ordered Sc0.25Ga0.75N in Cm, no. 8 by r2SCAN => computed least direct gap 2.67 eV
Cd3ZnS4 in I-42m, (102) surface by r2SCAN => surface energy 0.47 J/m²
Ag2HgSiSe3S in Pmn21, no. 31 by r2SCAN+rVV10 => volume 24.5 Å³ per atom
Bi2Cu5B4O14 in P-1, no. 2 by r2SCAN+U => density 5.61 g/cm³, energy above competing phases 13 meV/atom
intermetallic CoRu7 in P-6m2, no. 187 by r2SCAN => shear modulus 175 GPa, Young's modulus 442 GPa
EuAl2S4 in Fddd by r2SCAN => volume 22.9 Å³ per atom
(021)-oriented BiSb2Se4 surface in Cmcm, no. 63 by r2SCAN+rVV10 => surface energy 0.22 J/m²
intermetallic Co2NbGa in F-43m, no. 216 by r2SCAN => net magnetic moment 0.00 μB per atom [experimental value: Co2NbGa (Fm-3m): saturation moment per atom 0.347 μB (at 4.2 or 5 K)]
La3InTe6 (lanthanum indium telluride) in P-1, no. 2 by r2SCAN => electronic permittivity by r2SCAN 10.66
La3YTi4O14 (lanthanum yttrium titanium oxide) in R-3m, no. 166 by r2SCAN => bulk modulus 192 GPa
(221)-oriented β-W-type Nb3In surface by r2SCAN => work function 3.94 eV
Hf2Ga in I4/mcm, (001) surface by r2SCAN => work function 4.60 eV